DFT results

According to r²SCAN, an In atom (bonded to 6 O; 3.02 Å from the defect) at an O vacancy holding two H (charge +2; as one H on metal and a hydroxyl; the missing O was bonded to 2 Ga and 1 Zn; nearest metals Ga at 1.9 Å, Ga at 1.9 Å, Zn at 2.6 Å, In at 3.6 Å and Ga at 3.8 Å) in underdense amorphous InGaZnO4 of density 5.24 g/cm³ (remark: such values missed their lab check, which had only other elements; a learned potential made the glass) has a quadrupole coupling C_Q of ¹¹⁵In of -283 MHz and a field-gradient asymmetry η of 0.62. At the HSE06 on r²SCAN geometries level, an In atom (bonded to 5 O; 2.51 Å from the defect) at interstitial H (charge +1; as a hydroxyl; nearest metals In at 2.5 Å, In at 2.7 Å, In at 2.8 Å, Zn at 2.8 Å and In at 2.9 Å) in amorphous InGaZnO_x (In/Ga/Zn molar ratio 2/1/2) (remark: such values missed their lab check, which had only other elements; a learned potential made the glass; includes a lasting rearrangement of the glass) shows a quadrupole coupling C_Q of ¹¹⁵In of 216 MHz. According to LAK on r²SCAN geometries, an In atom (bonded to 6 O; 3.72 Å from the defect) at an O vacancy holding one H (charge -1; as H on metal; the missing O was bonded to 2 In, 1 Ga and 1 Zn; nearest metals Zn at 1.8 Å, In at 1.8 Å, Zn at 2.5 Å, In at 2.7 Å and In at 3.5 Å) in amorphous InGaZnO_x (In/Ga/Zn molar ratio 4/1/1) (remark: such values missed their lab check, which had only other elements; a learned potential made the glass; it may ionize in a larger cell; metals trap two of the electrons, and in HSE06 such forms are almost never as stable as charge +1) has a quadrupole coupling C_Q of ¹¹⁵In of 157 MHz. At the HSE06 on r²SCAN geometries level, an In atom (bonded to 5 O at 2.08 to 2.21 Å) in non-crystalline In-Zn oxide of metal composition In:Zn = 2:1 (quenched structure 2, no defects) (remark: such values missed their lab check, which had only other elements; a learned potential made the glass) shows a quadrupole coupling C_Q of ¹¹⁵In of 226 MHz. At the r²SCAN with semicore states level, an In atom (bonded to 6 O at 2.08 to 2.53 Å) in amorphous In-Ga-Zn oxide (In:Ga:Zn = 3:1:2) (defect-free, quenched sample 3) (remark: such values missed their lab check, which had only other elements; a learned potential made the glass) shows a quadrupole coupling C_Q of ¹¹⁵In of 224 MHz. According to LAK on r²SCAN geometries, an In atom (bonded to 6 O; 3.87 Å from the defect) at an O vacancy holding one H (charge +1; as H on metal; the missing O was bonded to 3 In and 1 Zn; nearest metals In at 2.0 Å, Zn at 2.5 Å, In at 2.6 Å, In at 2.8 Å and In at 3.0 Å) in amorphous In-Zn oxide (In:Zn = 5:1) (remark: such values missed their lab check, which had only other elements; a learned potential made the glass) has a quadrupole coupling C_Q of ¹¹⁵In of 231 MHz. According to LAK on r²SCAN geometries, an In atom (bonded to 5 O; 3.15 Å from the defect) at interstitial H (charge -1; as a hydroxyl; nearest metals Ga at 2.3 Å, Ga at 2.6 Å, Ga at 2.7 Å, In at 2.8 Å and Ga at 3.1 Å) in non-crystalline In-Ga oxide of metal composition In:Ga = 1:2 (remark: such values missed their lab check, which had only other elements; a learned potential made the glass; metals trap two of the electrons, and in HSE06 such forms are almost never as stable as charge +1; includes a lasting rearrangement of the glass; the sign means little, as η is near 1) has a quadrupole coupling C_Q of ¹¹⁵In of -170 MHz. At the r²SCAN level, an In atom (with a share of the trapped electrons; neighbours O at 2.16, 2.17, 2.26 and 2.28 Å; nearest metal In at 2.93 Å; 3.53 Å from the defect) at interstitial H (charge -1; as a hydroxyl; nearest metals In at 2.6 Å, In at 2.7 Å, In at 3.0 Å, In at 3.2 Å and In at 3.2 Å) in In2O3 (amorphous) (remark: such values missed their lab check, which had only other elements; a learned potential made the glass; it may ionize in a larger cell; metals trap two of the electrons, and in HSE06 such forms are almost never as stable as charge +1; includes a lasting rearrangement of the glass) shows a quadrupole coupling C_Q of ¹¹⁵In of 204 MHz and a field-gradient asymmetry η of 0.53. According to r²SCAN, an In atom (bonded to 6 O; to 5 O without the defect; 3.51 Å from the defect) at interstitial H (charge -1; as H on metal; nearest metals In at 1.8 Å, In at 2.0 Å, Ga at 2.1 Å, In at 2.6 Å and In at 3.5 Å) in amorphous InGaZnO_x (In/Ga/Zn molar ratio 4/2/3) (remark: such values missed their lab check, which had only other elements; a learned potential made the glass; usually not the lowest form at this charge; the sign means little, as η is near 1) has a quadrupole coupling C_Q of ¹¹⁵In of -306 MHz and a field-gradient asymmetry η of 0.97. At the HSE06 on r²SCAN geometries level, an In atom (bonded to 5 O; to 6 O without the defect; 2.68 Å from the defect) at an O vacancy (charge +2; the missing O was bonded to 2 In and 2 Zn; nearest metals In at 2.4 Å, Zn at 2.5 Å, Zn at 2.5 Å, In at 2.7 Å and Zn at 3.0 Å) in amorphous In-Ga-Zn oxide (In:Ga:Zn = 5:1:3) (remark: such values missed their lab check, which had only other elements; a learned potential made the glass) shows a quadrupole coupling C_Q of ¹¹⁵In of 212 MHz. At the LAK on r²SCAN geometries level, an In atom (bonded to 6 O at 2.08 to 2.29 Å) in amorphous InGaZnO_x (In/Ga/Zn molar ratio 5/1/6) (quenched structure 3, no defects) (remark: such values missed their lab check, which had only other elements; a learned potential made the glass; the sign means little, as η is near 1) shows a quadrupole coupling C_Q of ¹¹⁵In of 179 MHz. At the HSE06 on r²SCAN geometries level, an In atom (bonded to 5 O and 1 H; to 6 O without the defect; 2.02 Å from the defect) at an O vacancy holding one H (charge -1; as H on metal; the missing O was bonded to 2 In and 2 Zn; nearest metals In at 1.7 Å, Zn at 1.9 Å, Zn at 2.0 Å, Zn at 2.6 Å and Zn at 3.3 Å) in amorphous InGaZnO_x (In/Ga/Zn molar ratio 1/1/2) (remark: such values missed their lab check, which had only other elements; a learned potential made the glass; it may ionize in a larger cell; metals trap two of the electrons, and in HSE06 such forms are almost never as stable as charge +1; includes a lasting rearrangement of the glass) shows a quadrupole coupling C_Q of ¹¹⁵In of 208 MHz. According to LAK on r²SCAN geometries, an In atom (bonded to 5 O; to 6 O without the defect; 2.58 Å from the defect) at an O vacancy (charge 0; the missing O was bonded to 2 In and 1 Ga; nearest metals Ga at 1.6 Å, In at 1.9 Å, In at 2.6 Å, Zn at 2.7 Å and Zn at 2.9 Å) in amorphous InGaZnO_x (In/Ga/Zn molar ratio 2/1/1) (remark: such values missed their lab check, which had only other elements; a learned potential made the glass) has a quadrupole coupling C_Q of ¹¹⁵In of -229 MHz. At the r²SCAN level, an In atom (bonded to 5 O; 3.88 Å from the defect) at interstitial H (charge -1; as H on metal; nearest metals In at 1.9 Å, In at 2.3 Å, In at 2.9 Å, Ga at 3.1 Å and Ga at 3.4 Å) in amorphous InGaZnO_x (In/Ga/Zn molar ratio 10/1/1) (remark: such values missed their lab check, which had only other elements; a learned potential made the glass; usually not the lowest form at this charge) shows a quadrupole coupling C_Q of ¹¹⁵In of -275 MHz and a field-gradient asymmetry η of 0.41. According to HSE06 on r²SCAN geometries, an In atom (bonded to 4 O; 3.78 Å from the defect) at an O vacancy (charge 0; the missing O was bonded to 1 In and 2 Ga; nearest metals Ga at 1.6 Å, In at 2.2 Å, Ga at 3.1 Å, Ga at 3.7 Å and In at 3.8 Å) in non-crystalline In-Ga oxide of metal composition In:Ga = 1:1 (remark: such values missed their lab check, which had only other elements; a learned potential made the glass) has a quadrupole coupling C_Q of ¹¹⁵In of -169 MHz. At the r²SCAN level, an In atom (bonded to 5 O; 2.84 Å from the defect) at an O vacancy (charge +2; the missing O was bonded to 1 In, 1 Ga and 1 Zn; nearest metals In at 2.8 Å, Zn at 2.9 Å, Ga at 3.1 Å, In at 3.3 Å and Ga at 3.5 Å) in amorphous In-Ga-Zn oxide (In:Ga:Zn = 2:3:1) (remark: such values missed their lab check, which had only other elements; a learned potential made the glass; includes a lasting rearrangement of the glass) shows a quadrupole coupling C_Q of ¹¹⁵In of 464 MHz and a field-gradient asymmetry η of 0.58. At the r²SCAN level, an In atom (bonded to 6 O; 3.96 Å from the defect) at an O vacancy (charge +2; the missing O was bonded to 2 In and 2 Ga; nearest metals Ga at 2.0 Å, In at 2.4 Å, In at 3.0 Å, Ga at 3.1 Å and In at 3.3 Å) in amorphous In-Ga oxide (In:Ga = 1:5) (remark: such values missed their lab check, which had only other elements; a learned potential made the glass; includes a lasting rearrangement of the glass) shows a quadrupole coupling C_Q of ¹¹⁵In of 169 MHz and a field-gradient asymmetry η of 0.51. According to HSE06 on r²SCAN geometries, an In atom (bonded to 5 O; to 6 O without the defect; 2.59 Å from the defect) at an O vacancy (charge 0; the missing O was bonded to 3 In and 1 Ga; nearest metals Ga at 1.7 Å, In at 2.2 Å, In at 2.5 Å, In at 2.6 Å and Zn at 3.1 Å) in amorphous In-Ga-Zn oxide (In:Ga:Zn = 1:3:2) (remark: such values missed their lab check, which had only other elements; a learned potential made the glass; the sign means little, as η is near 1) has a quadrupole coupling C_Q of ¹¹⁵In of -76 MHz. At the r²SCAN level, an In atom (bonded to 4 O; 2.84 Å from the defect) at interstitial H (charge +1; as a hydroxyl; nearest metals Ga at 2.5 Å, Zn at 2.6 Å, In at 2.8 Å, In at 2.8 Å and In at 3.0 Å) in amorphous InGaZnO_x (In/Ga/Zn molar ratio 2/2/1) (remark: such values missed their lab check, which had only other elements; a learned potential made the glass) shows a quadrupole coupling C_Q of ¹¹⁵In of 221 MHz and a field-gradient asymmetry η of 0.42. At the r²SCAN level, an In atom (bonded to 5 O; 3.69 Å from the defect) at an O vacancy holding two H (charge 0; as two H on metals; the missing O was bonded to 2 Ga and 1 Zn; nearest metals Zn at 1.9 Å, Ga at 1.9 Å, Ga at 2.1 Å, Ga at 3.0 Å and Ga at 3.1 Å) in amorphous InGaZnO_x (In/Ga/Zn molar ratio 1/1/4) (remark: such values missed their lab check, which had only other elements; a learned potential made the glass; includes a lasting rearrangement of the glass) shows a quadrupole coupling C_Q of ¹¹⁵In of -201 MHz and a field-gradient asymmetry η of 0.85.